r2SCAN meta-GGA gives Zr₄MnPd [No. 124] a total magnetic moment per atom of 0.0 Bohr magnetons per atom.